DFT results

| Crystal | Symmetry | Method | Net magnetic moment [μB per atom] |
|---|---|---|---|
| Cu2HgGeS4 | I-4 | r²SCAN | 0.0 |
| Cs2Te2 | Pbam | r2SCAN+rVV10 | 0.0 |
| TaWS4 | Pm | rev-vdW-DF2 | 0.0 |
| Cs4PtH4 | I4/mmm | r²SCAN | 0.0 |
| AgBr5Cl4 | I-4 | r2SCAN+rVV10 | 0.0 |
| LaOCl | R-3m | r²SCAN | 0.0 |
| LuZr2C2N | I4/mmm | r²SCAN | 0.0 |
| KAgI2 | C2/c | r2SCAN+rVV10 | 0.0 |